formula & space group & system & functional & remark & A_iso(⁶⁹Ga) [MHz] & b(⁶⁹Ga) (axial hf term, A∥ = a + 2b) [MHz] \\
\hline
wurtzite GaN & P6₃mc & nearest-neighbor Be_Ga–V_Ga pair, charge -2, spin 1, about C1 symmetry, nucleus: Ga with 4 N at 1.92 to 1.95 Å, 3.94 Å from the atom with the most spin & HSE06 & the isotropic part lacks core polarization & -49.2 & 1.64 \\
β-Ga₂O₃ & - & nearest-neighbor C_O–Cl_O pair, charge 0, spin 1/2, on the O site with 3 Ga at a mean 1.91 Å and the O site with 4 Ga at a mean 2.01 Å, about Cs symmetry, nucleus: Ga with 4 O at 1.95 to 2.14 Å, 1 C at 1.97 Å and 1 Cl at 2.48 Å, 1.97 Å from the atom with the most spin, mean of 2 alike & PBEsol on HSE06 geometries & this charge is never the stable one; the isotropic part lacks core polarization & -89.1 & 4.31 \\
zinc-blende GaAs & F-43m & Ga on As's site next to S on As's site, charge 0, spin 1/2, about C1 symmetry, nucleus: Ga with 1 Ga at 2.38 Å, 2 As at 2.47 to 2.49 Å and 1 S at 2.52 Å, 2.38 Å from the atom with the most spin & PBEsol on HSE06 geometries & sensitive to the k-mesh; the isotropic part lacks core polarization & -31.5 & 4.77 \\